Calculated properties

## Co solute at the Σ5(310)[001] STGB in bcc Nb, areal solute density 1/0.86 nm⁻²
r2SCAN results
remark: only its sign was checked against measurements; the two sides sheared, so it depends on the coverage
Rice-Wang change in the work of separation per solute atom (negative if embrittling) (solute at its most stable site on either fracture surface): 0.75 eV
change in the work of separation per area (solute at its most stable site on either fracture surface): 0.14 J/m²

## BPSG oxide with atomic ratios B/Si = 3/14 and P/Si = 2/14 (simulation cell Si28B6P4O75), reaction Si-O + HF → Si-F + H-O of one molecule with one Si-O bond, attack on Si bonded to 4 O, cleaving one typical 1.62 Å bond to O that bridges 2 Si at 143°
transition-state theory on r2SCAN+rVV10 results
remark: not checked against measurements; the glass is a bond-switching model; the highest of 2 saddles; no tunnelling or back reaction
log10 of the prefactor in s⁻¹ (including the zero-point term, 900 °C): 12.2

## aqueous [Cu(H2PO2)(H2O)5]⁺ ion, octahedral, doublet, ligand bound by 1 O; ligand, in any protonation state: hypophosphite
B3LYP-D4/C-PCM with no outer waters results
highest harmonic wavenumber: 3843 cm-1

## the reaction N2H4* + F* → NH2NH* + HF* on N-terminated ε-TaN(10-11)
harmonic transition-state theory on r2SCAN+rVV10//rev-vdW-DF2 results
remark: the same calculation in rev-vdW-DF2 missed its lab check on barriers; a reactant or product has no intact minimum
log10 of the forward rate constant in s⁻¹ (200 °C, per site at unit coverages): -5.7
log10 of the forward rate constant in s⁻¹ (300 °C, per site at unit coverages): -2.1
log10 of the forward rate constant in s⁻¹ (400 °C, per site at unit coverages): 0.4

## heavily doped SiGe (F-43m) with 0.926% substitution of Si by P ([P] = 2.2×10²⁰ cm⁻³), long-range-ordered alloy, regularly spaced neutral dopants, constrained to the pristine r2SCAN cell, no SO coupling
TASK on r2SCAN geometries results
remark: not checked against measurements
theoretical band gap of the undoped host: 1.105 eV

## gas-phase reaction LaEt3 → LaEt2 + Et
PBE0-D3(BJ) results
La-C distance to the leaving ligand in the reactant: 2.468 Å
total Wiberg-Mayer bond order to the leaving ligand: 0.80
relaxed force constant of the bond that breaks: 122 N/m
Bader charge on the leaving ligand in the reactant: -0.60 e
electronic dissociation energy to unrelaxed fragments: 302 kJ/mol

## monoclinic (P21/c) Hf0.5Zr0.5O2 with Eu on 18.8% of the cation sites and compensating vacancies on 4.69% of the O sites, stress-free, one quasi-random Hf13Zr13Eu6O61 cell
r2SCAN+rVV10 results
effective coordination number of O: 3.3
mean bond length of O: 2.149 Å

## dried amorphous SiO2, with strained, exposed Si and 1.4 free OH per nm², reaction SiCl4 → SiCl3* + Cl*, 1.45 nm² cell, gas at 10 Pa
transition-state theory on HSE06-D3(BJ)//r2SCAN+rVV10 results
remark: r2SCAN+rVV10 missed its lab check on sticking probabilities; one patch of a glass that a learned potential made; the slab has a lower form; with estimated vibrations
log10 of the net rate per site in s⁻¹, ignoring competing reactions (150 °C): -4.9
log10 of the net rate per site in s⁻¹, ignoring competing reactions (250 °C): -4.0
log10 of the net rate per site in s⁻¹, ignoring competing reactions (350 °C): -3.3
log10 of the net rate per site in s⁻¹, ignoring competing reactions (450 °C): -2.9

## gaseous SnCl3(NiPr2)⁻, doublet, anion of: trichloro(diisopropylamido)tin
ωB97X-D3(BJ) results
largest Cl-Sn-N angle: 102 degrees

## reaction NbI5(g) + 9/2 SiH3CH3(g) → NbSi2(s) + 5/2 SiI2(g) + 27/4 H2(g) + 9/2 CH3(g)
CCSD(T) with measured sublimation enthalpies and rev-vdW-DF2's formation energy of the solid results
reaction enthalpy at 298 K: 10.02 eV

## sapphire (Al2O3), substitutional Hf on the Al site, charge 0, spin 1/2, about C3 symmetry, nucleus: Al with 6 O at 1.82 to 1.99 Å, 2.91 Å from the atom with the most spin, mean of 3 alike
DD-PBE0 on HSE06 geometries results
remark: the sign means little, as η is near 1
quadrupole coupling eQVzz/h of ²⁷Al: -2.56 MHz

## Gd–Ti co-doped polar o-phase HfO2 (Pca2_1) with Gd on 12.5% and Ti on 6.25% of cation sites, compensated by vacancies on 3.12% of O sites, stress-free boundary conditions, one quasirandom Hf26Gd4Ti2O62 simulation cell, whole-cell polarization switching that swaps polar and spacer layers
r2SCAN+rVV10 results
remark: the polar phase is strongly distorted
mean travel of the anions relative to the cations: 0.442 Å
effective charge of an anion over its travel: -1.95 e

## C (Fd-3m, No. 227), Au at a substitutional site, uncharged, 3 unpaired e⁻
r2SCAN + T-matrix and Boltzmann transport results
remark: this method missed its lab check; leaves out scattering by the defect's spin or reorientation; rough, as it's largely extrapolated to long waves
lattice thermal conductivity at 300 K (1e21 defects/cm³): 85.3 W/(m K)

## AlH(CH3)2Br* + TiBr3* -> Al(CH3)2Br* + TiHBr3* on γ-TiAl(110) with Al termination
harmonic transition-state theory on optB88-vdW//rev-vdW-DF2 results
remark: the same calculation in rev-vdW-DF2 missed its lab check on barriers; close to its periodic image, so may depend on the cell's size; the barrier may be far too high, as the path may not begin at the reactant's lowest pose; only an estimate, as no saddle converged
log10 of the backward rate constant in s⁻¹ (300 °C, per site at unit coverages): 4.5

## N_2O≡Si dangling bond near the Si(001)/Si4O5N2 interface, 4.1 Å into the amorphous Si4O5N2 from interface 1, total charge 0, reaction: Si-H + H2O → Si-OH + H2
r2SCAN + harmonic transition-state theory results
remark: one path at one site in one model; an end point may not be fully relaxed; more than one step, with one saddle converged; only H's modes are counted, with one too many at the saddle; no tunnelling; not checked against measurements
kinetic isotope effect on the reverse rate, hydrogen over deuterium (at 125 °C): 0.3
kinetic isotope effect on the reverse rate, hydrogen over deuterium (at 400 °C): 0.7

## SiBrI + F⁻ channel of DEA to gaseous SiFBrI
CCSD(T)//ωB97X-D3(BJ) results
remark: not checked against measurements
thermochemical threshold energy at 0 K: 1.32 eV

## CaF2(111), reaction Ca* + F* + SiBr4(g) → CaBr* + SiFBr3(g) at a top Ca atom (originally bonded to 7 F), surface area of 1.52 nm² per cell
rev-vdW-DF2//r2SCAN+rVV10 results
remark: not checked against measurements
reaction energy of the ligand's uptake: -0.63 eV

## gas-phase reaction Si(NH2)(OMe)3 → Si(OMe)3 + NH2
ωB97M(2)//PBE0-D3(BJ) results
remark: not checked against measurements
bond dissociation enthalpy at 298 K: 486.8 kJ/mol

## the gas-phase dissociative ionization e⁻ + Mo(dmae)2 → Mo(dmae) + dmae⁺ (rearranged) + 2 e⁻, dmae: 2-dimethylaminoethoxo
PBE0-D3(BJ)//ωB97X-D3(BJ) results
remark: not checked against measurements; a ground state's spin is unsure
thermochemical threshold energy at 0 K: 9.92 eV

## fluorinated (111) facet of bixbyite In2O3 carrying 3.4 F per square nanometre, reaction In* + 3 F* + Si(CH3)3(OCH3)(g) → In vacancy + InF2(OCH3)(g) + SiF(CH3)3(g) at a top In atom (originally bonded to 3 O and 3 F), surface area of 1.78 nm² per cell
HSE06-D3(BJ)//r2SCAN+rVV10 results
remark: r2SCAN+rVV10 missed its lab check on which materials etch
overall reaction energy per atom removed: 5.94 eV

## LiNbO3 (R3c, No. 161), LiNbO3-type phase, stretched in the [10-11] direction under uniaxial stress conditions
RPBE results
remark: the same calculation in r2SCAN missed its lab check; the structure may change to another form before the highest stress; in r2SCAN an instability sets in before the peak
ideal tensile strength (first peak of the true stress): 5.90 GPa

## H + SnCl2 → HCl + SnCl (abstraction, gas phase)
transition-state theory with Eckart tunneling on ωB97M-V//ωB97X-D3(BJ) results
remark: overstated, as the saddle lies below the reactants
log10 of the rate constant in cm³ molecule⁻¹ s⁻¹ (100 °C, high-pressure limit): -9.9
log10 of the rate constant in cm³ molecule⁻¹ s⁻¹ (200 °C, high-pressure limit): -10.0
log10 of the rate constant in cm³ molecule⁻¹ s⁻¹ (300 °C, high-pressure limit): -10.0
log10 of the rate constant in cm³ molecule⁻¹ s⁻¹ (400 °C, high-pressure limit): -10.1

## freestanding (010)-oriented Hf0.5Zr0.5O2 thin film 6 cation layers thick, cut from the ferroelectric orthorhombic Pca2_1 phase, polarization along c, alternating Hf/Zr cation planes, biaxially strained by -3%, bare surfaces
HSE06 on r2SCAN+rVV10 geometries results
remark: not checked against measurements; the k-mesh can miss a band edge
electron affinity (from the bulk band edge, mean of both faces): 2.92 eV

## MoOCl4 adsorbed on the bare (111) facet of Cu, molecular adsorption, coverage 1.14 nm⁻²
r2SCAN+rVV10 results
remark: at best metastable, as a reacted form is lower in r2SCAN+rVV10
deformation energy of the surface: 0.10 eV
deformation energy of the adsorbate: 0.57 eV
interaction energy of the deformed adsorbate and surface: -3.67 eV
nonlocal dispersion term of the adsorption energy: -0.74 eV
zero-point energy change on adsorption: 0.00 eV
highest harmonic wavenumber of the adsorbate: 1050 cm-1

## amorphous 1:2:1 indium-gallium-zinc oxide, In atom (neighbours O at 2.05, 2.07, 2.21 and 2.46 Å; nearest metal Ga at 3.00 Å; 3.46 Å from the defect) with the most spin in its sphere at an O vacancy holding one H (charge 0; as H on metal; the missing O was bonded to 1 In and 2 Ga; nearest metals Ga at 1.9 Å, Ga at 1.9 Å, Zn at 3.0 Å, Ga at 3.1 Å and Ga at 3.2 Å)
LAK on r2SCAN geometries results
remark: not checked against measurements; a learned potential made the glass; the isotropic part lacks core polarization; this form is never the stable one in HSE06
isotropic ¹¹⁵In hyperfine coupling: 5445 MHz
principal ¹¹⁵In hyperfine value (smallest in size): 5351 MHz
principal ¹¹⁵In hyperfine value (middle in size): 5358 MHz
principal ¹¹⁵In hyperfine value (largest in size): 5627 MHz

## low-density amorphous InGaZnO4 (5.53 g/cm³), O atom (bonded to 1 In, 1 Ga and 2 Zn at 1.89 to 2.17 Å), defect-free, melt-quenched sample 3
LAK on r2SCAN geometries results
remark: such values missed their lab check; a learned potential made the glass
quadrupole coupling C_Q of ¹⁷O: 2.39 MHz

## β-Si3N4 (P63/m), B on Si's site next to C on N's site, charge +1, spin 1/2, on the N site with 3 Si at a mean 1.73 Å, about C1 symmetry, nucleus: Si with 4 N at 1.70 to 1.91 Å, 2.71 Å from the atom with the most spin
PBEsol on HSE06 geometries results
net spin on the atom (in its Voronoi cell): 0.012 electrons

## Si–O bond cleavage in Si(OSiH3)(OH)2-OSiH3 (a cluster model of SiO2) by OH⁻ in aqueous solution, with 3 extra explicit water molecules and 1 M etchant, via an associative route
LC-ωPBE-D3(BJ)/SMD//B3LYP-D4 results
remark: this method missed its lab check; the change with temperature is unreliable
log10 of the Eyring rate per bond in s⁻¹ (80 °C, 1 mol/L of etchant): 3.8

## PH adsorbed on Al/Rh-terminated RhAl(110)
RPBE//rev-vdW-DF2 results
remark: the same calculation in rev-vdW-DF2 missed its lab check
formation energy (against PH3(g) and H2(g)): -0.75 eV

## 2H-WS2 (P63/mmc) with a substitutional P_S density of 3.7×10²⁰ cm⁻³ (1% of the S sublattice), neutral dopants periodically arranged in the layered bulk, cell fixed to the undoped r2SCAN+rVV10 one, spin-orbit interaction omitted
r2SCAN on r2SCAN+rVV10 geometries results
remark: not checked against measurements
dopant scattering potential for holes (rms matrix element times cell volume, between states 0.46 Å⁻¹ apart and 0.34 eV from the band edge): 140 eV Å³

## LaPdGa6 (P4/mmm, No. 123), structure optimized with r2SCAN
r2SCAN + Boltzmann transport with a constant mean free path results
remark: not checked against measurements
transverse orbital magnetoresistance Δρ/ρ (averaged over three axes, with field times mean free path at 100 T nm): 4.3 %
transverse orbital magnetoresistance Δρ/ρ (averaged over three axes, with field times mean free path at 1000 T nm): 88 %
longitudinal orbital magnetoresistance Δρ/ρ (averaged over three axes, with field times mean free path at 100 T nm): 2.1 %
longitudinal orbital magnetoresistance Δρ/ρ (averaged over three axes, with field times mean free path at 1000 T nm): 27 %

## sublimation of 1/2 Mo2O2Cl8(s) to MoCl4O(g), molecular crystal, SG P-1, 1 f.u./primitive cell
PBE0-D4//rev-vdW-DF2 results
remark: the same calculation in rev-vdW-DF2 missed its lab check on differences between like compounds
static sublimation energy (no vibrations): 71.1 kJ/mol
sublimation enthalpy at 298 K: 66.2 kJ/mol